Computed values

Al2MgO4 spinel, interstitial Si (Si_i) / DFT-r2SCAN (remark: the spin is unsure; a lower state may be missing) / N_unpaired (q = +2) 0.0 / N_unpaired (q = 0) 2 / N_unpaired (q = -1) 1 / N_unpaired (q = -2) 0.0 / local magnetic moment on the Si atom in charge state 0, within its PAW sphere 0.51 μ_B / local magnetic moment on the Si atom in charge state -1, within its PAW sphere 0.22 μ_B
cubic ordered AlSb0.125As0.875 (space group F-43m), Ir substituting for Al (Ir_Al), ordered alloy, 16e, local environment 3As+1Sb, average bond 2.49 Å / DFT-r2SCAN (remark: the spin is unsure) / N_unpaired (q = +2) 0.0 / N_unpaired (q = +1) 1 / N_unpaired (q = -1) 1 / local magnetic moment on the Ir atom in charge state +1, within its PAW sphere 0.41 μ_B / local magnetic moment on the Ir atom in charge state -1, within its PAW sphere 0.46 μ_B
cubic ordered AlSb0.75As0.25 (space group P-43m), Re substituting for Al (Re_Al), ordered phase of the alloy / r²SCAN+rVV10 (remark: the spin is unsure) / N_unpaired (q = +2) 2 / N_unpaired (q = 0) 0.0 / N_unpaired (q = -1) 1 / local magnetic moment on the Re atom in charge state +2, within its PAW sphere 1.56 μ_B / local magnetic moment on the Re atom in charge state -1, within its PAW sphere 0.55 μ_B
cubic BN (space group F-43m), Ce substituting for B (Ce_B) / DFT-r2SCAN / N_unpaired (q = +1) 0.0 / N_unpaired (q = 0) 1 / local magnetic moment on the Ce atom in charge state 0, within its PAW sphere 0.89 μ_B
bromellite (BeO), interstitial Ta (Ta_i) / DFT-r2SCAN (remark: the spin is unsure; a lower state may be missing) / N_unpaired (q = +5) 0.0 / N_unpaired (q = -1) 0.0 / N_unpaired (q = -2) 1 / N_unpaired (q = -3) 0.0 / N_unpaired (q = -5) 0.0
tetragonal ordered In0.5Al0.5P (space group P-4m2), Ba substituting for In (Ba_In) / DFT-r2SCAN / N_unpaired (q = +1) 0.0 / N_unpaired (q = 0) 1 / N_unpaired (q = -1) 0.0 / local magnetic moment on the Ba atom in charge state 0, within its PAW sphere 0.04 μ_B
orthorhombic ordered Mg0.5Zn0.5O (space group Pmc21), Ni substituting for Mg (Ni_Mg), ordered phase of the alloy / DFT-r2SCAN / N_unpaired (q = +1) 3 / N_unpaired (q = 0) 2 / local magnetic moment on the Ni atom in charge state +1, within its PAW sphere 1.94 μ_B / local magnetic moment on the Ni atom in charge state 0, within its PAW sphere 1.68 μ_B
Ga7AlAs8 (space group F-43m), Ir on Ga's site, an ordered alloy, on the 4a site with 4 As neighbours at a mean 2.46 Å / DFT-r2SCAN (remark: the spin is unsure) / N_unpaired (q = +2) 0.0 / N_unpaired (q = +1) 1 / N_unpaired (q = 0) 0.0 / N_unpaired (q = -1) 1 / local magnetic moment on the Ir atom in charge state +1, within its PAW sphere 0.41 μ_B / local magnetic moment on the Ir atom in charge state -1, within its PAW sphere 0.42 μ_B
cubic ordered In0.75Al0.25As (space group P-43m), Ir substituting for Al (Ir_Al), ordered phase of the alloy / r²SCAN+rVV10 (remark: the spin is unsure) / N_unpaired (q = +2) 0.0 / N_unpaired (q = +1) 1 / local magnetic moment on the Ir atom in charge state +1, within its PAW sphere 0.35 μ_B
tellurobismuthite (Bi2Te3), interstitial Ni (Ni_i) / r²SCAN+rVV10 (remark: a lower state may be missing) / N_unpaired (q = +2) 2 / N_unpaired (q = +1) 1 / N_unpaired (q = 0) 0.0 / local magnetic moment on the Ni atom in charge state +2, within its PAW sphere 1.08 μ_B / local magnetic moment on the Ni atom in charge state +1, within its PAW sphere 0.69 μ_B
InAl7N8 (space group Cm), vanadium (V, which isn't a vacancy) on Al's site, an ordered alloy, on the 4b site with 4 N neighbours at a mean 1.90 Å / DFT-r2SCAN / N_unpaired (q = +2) 0.0 / N_unpaired (q = +1) 1 / N_unpaired (q = 0) 2 / N_unpaired (q = -1) 3 / local magnetic moment on the V atom in charge state +1, within its PAW sphere 0.97 μ_B / local magnetic moment on the V atom in charge state 0, within its PAW sphere 1.81 μ_B
Ga3AlP4 (space group P-43m), Mn on Al's site, an ordered alloy / DFT-r2SCAN / N_unpaired (q = +1) 3 / N_unpaired (q = 0) 4 / N_unpaired (q = -1) 5 / local magnetic moment on the Mn atom in charge state +1, within its PAW sphere 3.39 μ_B / local magnetic moment on the Mn atom in charge state 0, within its PAW sphere 3.77 μ_B / local magnetic moment on the Mn atom in charge state -1, within its PAW sphere 4.15 μ_B
cubic Sc2O3 (space group Ia-3), Co on Sc's site, on the 8a site with 6 O neighbours at a mean 2.12 Å / DFT-r2SCAN / N_unpaired (q = +2) 2 / N_unpaired (q = +1) 1 / N_unpaired (q = -1) 3 / N_unpaired (q = -2) 2 / local magnetic moment on the Co atom in charge state +2, within its PAW sphere 1.52 μ_B / local magnetic moment on the Co atom in charge state +1, within its PAW sphere 1.01 μ_B
cubic ordered Mg0.25Zn0.75Se (space group P-43m), interstitial Co (Co_i), ordered phase of the alloy / DFT-r2SCAN (remark: a lower state may be missing) / N_unpaired (q = +2) 3 / N_unpaired (q = +1) 2 / N_unpaired (q = 0) 1 / local magnetic moment on the Co atom in charge state +2, within its PAW sphere 2.37 μ_B / local magnetic moment on the Co atom in charge state +1, within its PAW sphere 1.88 μ_B / local magnetic moment on the Co atom in charge state 0, within its PAW sphere 1.22 μ_B
ordered Hf0.5Zr0.5O2 (space group P-1), interstitial Co (Co_i), ordered phase of the alloy / DFT-r2SCAN (remark: a lower state may be missing) / N_unpaired (q = +4) 3 / N_unpaired (q = +3) 2 / N_unpaired (q = +2) 1 / N_unpaired (q = 0) 1 / N_unpaired (q = -1) 0.0 / local magnetic moment on the Co atom in charge state +4, within its PAW sphere 2.09 μ_B
Mg3CdTe4 (space group P-43m), interstitial Si, an ordered alloy / r²SCAN+rVV10 (remark: the spin is unsure; a lower state may be missing; the guest may have taken a host atom's site) / N_unpaired (q = +4) 0.0
triclinic ordered GeSe0.75S0.25 (space group P-1), interstitial P (P_i), ordered phase of the alloy / r²SCAN+rVV10 (remark: the spin is unsure; a lower state may be missing) / N_unpaired (q = +3) 0.0 / N_unpaired (q = +2) 1 / N_unpaired (q = -1) 0.0 / local magnetic moment on the P atom in charge state +2, within its PAW sphere 0.15 μ_B
sphalerite ZnTe, Sc substituting for Zn (Sc_Zn) / r²SCAN+rVV10 / N_unpaired (q = +1) 0.0 / N_unpaired (q = 0) 1 / N_unpaired (q = -1) 0.0
cubic ordered Mg0.125Zn0.875Se (space group F-43m), K substituting for Mg (K_Mg), ordered phase of the alloy / DFT-r2SCAN / N_unpaired (q = +1) 0.0 / N_unpaired (q = 0) 1 / N_unpaired (q = -1) 0.0
rhombohedral AlLaO3 (space group R-3c), Mn substituting for Al (Mn_Al) / DFT-r2SCAN / N_unpaired (q = +1) 3 / N_unpaired (q = 0) 4 / N_unpaired (q = -1) 5 / local magnetic moment on the Mn atom in charge state +1, within its PAW sphere 2.73 μ_B / local magnetic moment on the Mn atom in charge state 0, within its PAW sphere 3.60 μ_B / local magnetic moment on the Mn atom in charge state -1, within its PAW sphere 4.41 μ_B
zinc-blende GeSi (space group F-43m), Ta on Si's site / DFT-r2SCAN (remark: the spin is unsure) / N_unpaired (q = -1) 2 / local magnetic moment on the Ta atom in charge state 0, within its PAW sphere 0.62 μ_B / local magnetic moment on the Ta atom in charge state -1, within its PAW sphere 1.08 μ_B
YAG (Y3Al5O12) (space group Ia-3d), interstitial Ni / DFT-r2SCAN (remark: a lower state may be missing) / N_unpaired (q = +4) 0.0 / N_unpaired (q = +2) 2 / N_unpaired (q = +1) 1 / N_unpaired (q = 0) 0.0 / local magnetic moment on the Ni atom in charge state +2, within its PAW sphere 1.58 μ_B / local magnetic moment on the Ni atom in charge state +1, within its PAW sphere 0.86 μ_B
tetragonal TiBaO3, Nb substituting for Ba (Nb_Ba) / DFT-r2SCAN (remark: the perfect host is probably unstable at 0 K; the spin is unsure) / N_unpaired (q = +3) 0.0 / N_unpaired (q = +2) 1
B-Nb2O5 (space group C2/c), La on Nb's site / DFT-r2SCAN / N_unpaired (q = +2) 0.0 / N_unpaired (q = +1) 1 / N_unpaired (q = 0) 0.0 / N_unpaired (q = -2) 0.0 / local magnetic moment on the La atom in charge state +1, within its PAW sphere 0.00 μ_B